Sr2TiGaO6 [Fm-3m], neutral strontium vacancy, 30-atom cell by r2SCAN → DOS within ~0.4 eV of EF 0.724 states/eV per atom
RhPt2ZnO6 [Cmmm], Au substituting for Pt, 1 in 6 by BEEF-vdW → DOS within ~0.4 eV of EF 0.319 states/eV per atom, spin polarisation in the vicinity of the Fermi level -3.99 %
CrB-type NiB, nickel-site gallium, 1 in 12 by LDA → DOS within ~0.4 eV of EF 0.397 states/eV per atom
MnFe3Ni8 [F222], neutral manganese antisite on the iron site (next to 12 Ni), 36-atom cell by r2SCAN → DOS within ~0.4 eV of EF 0.676 states/eV per atom, spin polarisation in the vicinity of the Fermi level -56.27 %, cell spin magnetic moment 53.42 μB, max. atomic spin moment ms 3.545 μB
Nb2W2S3Se5 [Pm], selenium-site iodine (site 1 of 5), 1 in 10 by HISS → DOS within ~0.4 eV of EF 0.269 states/eV per atom
BaSrCa2Pt [P4/mmm], neutral calcium antisite on the barium site, 30-atom cell by rMS-RPBEl → DOS within ~0.4 eV of EF 0.765 states/eV per atom
BaCu4As2 [R-3m], Sn substituting for As, 1 in 8 by r2SCAN → DOS within ~0.4 eV of EF 0.272 states/eV per atom
Ag12Zn3Ga [P4/mmm], neutral silver vacancy (site 5 of 5), 32-atom cell by r2SCAN → DOS within ~0.4 eV of EF 0.272 states/eV per atom